DFT results

[HSE03] Co3Cu (I4/mmm, #139): magnetic moment per atom = 1.5 μB per atom
[PBEsol+SOC] TaVPd10 (C2/m, #12): magnetic moment per atom = 0.1 μB per atom
[r²SCAN+rVV10] LuCo4Au (F-43m, #216): magnetic moment per atom = 1.1 μB per atom
[r²SCAN+rVV10] WAgPtNi (I-4m2), on the lattice of WRhPtNi: magnetic moment per atom = 0.0 μB per atom
[HSE06 hybrid DFT] DyAg3Ga2 (P6/mmm, #191), on the lattice of DyCu3Ga2: magnetic moment per atom = 0.8 μB per atom
[BEEF-vdW] TiRhCuGa (F-43m, #216), on the lattice of TiRhCuSn: magnetic moment per atom = 0.0 μB per atom
[DFT-LDA] MgVFe4 (F-43m, #216) (remark: doubtful): magnetic moment per atom = 0.9 μB per atom
[DFT-LDA] MnTe (manganese monotelluride) (Cmc21, #36), -2.4% biaxial strain in the (100) plane: magnetic moment per atom = 0.0 μB per atom